{"compound": "reduced-density amorphous InGaZnO4 (ρ = 5.53 g cm⁻³)", "system": "In atom (neighbours O at 2.10, 2.11, 2.12, 2.14 and 2.35 Å; nearest metal Zn at 2.99 Å; 4.77 Å from the defect) at an O vacancy (charge +1; the missing O was bonded to 2 In and 1 Ga; nearest metals Ga at 1.8 Å, In at 2.4 Å, In at 3.0 Å, Zn at 3.1 Å and In at 3.4 Å)", "method": "r²SCAN", "remark": "a learned potential made the glass; it may ionize in a larger cell; this form is never the stable one in HSE06", "net s spin on the atom (in its PAW sphere) [electrons]": 0.005, "net p spin on the atom (in its PAW sphere) [electrons]": 0.002, "net d spin on the atom (in its PAW sphere) [electrons]": 0.000}
{"compound": "amorphous SiO2 film surface with an areal OH density of 4.1/nm²", "system": "reaction [C2H3O2]* + Ru(acac)3 → acac* + [C2H3O2]Ru(acac)2 (Ru(acac)3 = tris(acetylacetonato)ruthenium) at a full inhibitor layer of acetic acid (bound by AcOH + OH* → C2H3O2* + H2O; 3.4 per nm²), less one molecule per cell,, 1.45 nm² surface unit cell", "method": "optB88-vdW//r²SCAN+rVV10", "remark": "not checked against measurements; one patch of a glass that a learned potential made; the slab has a lower form", "transition-state energy (relative to the separated reactants) [eV]": 0.62, "reaction energy (from the separated reactants to the adsorbed products) [eV]": 0.02, "reaction energy (from the separated reactants to the separated products) [eV]": 1.00}